Q: What does LDA give for trigonal In6P3AsSb2 (P3m1, no. 156)?
A: The volume is 28.2 Å³/atom.